Computed values

Compound	Symmetry	System	Method	Remark	Equilibrium activation energy Q for diffusion via Hf vacancies in the Hf-rich limit, measured from its lowest-energy site [eV]	Equilibrium activation energy for diffusion by the Hf vacancy mechanism, relative to its most stable site (B-rich limit) [eV]
HfB2	P6/mmm	dissolved Sc, rich limits set by the pure elements or spontaneous vacancies, ignoring other compounds	DFT-r2SCAN	this method missed its lab check; may not be converged with the cell's size; this route is in doubt	11.31	8.10